r2SCAN ΔSCF predicts that the Sr-H pair (Sr$_\text{Zr}$–H$_\text{i}$) in m-zirconium(IV) oxide (charge -1, atom: Sr with 7 O at 2.29 to 2.46 Å, part of the defect) (remark: such values missed their lab check, which had only other elements) has a core-level Sr 3d binding-energy shift (relative to Sr on Zr's site at charge -2) of 0.33 eV, an initial-state part of the Sr 3d shift (relative to Sr on Zr's site at charge -2) of 0.29 eV and a final-state (screening) part of the Sr 3d shift (relative to Sr on Zr's site at charge -2) of 0.04 eV.

HSE06 ΔSCF on r2SCAN geometries predicts that C on O's site next to Sr on Hf's site in monoclinic HfO2 [P21/c] (charge +2, on the O site with 3 Hf at 2.04 to 2.14 Å, atom: Sr with 7 O at 2.27 to 3.00 Å, part of the defect) (remark: such values missed their lab check, which had only other elements) has a core-level Sr 3d binding-energy shift (relative to Sr on Hf's site at charge -2) of 2.33 eV.